With rev-vdW-DF2, we obtain for an ordered monolayer of the carboxylic acid C9H18O2 (R-COOH → RCOO* + ½ H2, R = octyl) on bare θ-TaN(0001), Ta termination (molecular coverage 3.84 nm⁻², 2 per periodic cell) (remark: this kind of calculation missed its lab check; such changes were mostly too negative; a carboxylate has bent over, and binds through its carbon too) a work function change upon coating of -2.35 eV.